Computed values

At the hybrid DFT (HSE06) level, Sr2AgAu3Al6 [P-6m2] shows an electronic density of states near the Fermi level (within about 0.4 eV) of 0.264 states/eV per atom, a Voigt–Reuss–Hill shear modulus of 47.08 GPa, a Young's modulus (Voigt–Reuss–Hill average) of 118.2 GPa, a maximum zone-centre phonon frequency ω_max of the modelled cell of 357.4 1/cm, an enthalpy of mixing ΔH_mix from the P6/mmm end members SrAg2Al3 and SrAu2Al3 of -1.349 meV atom⁻¹ and a Voigt-Reuss-Hill Poisson ratio ν_VRH of 0.256.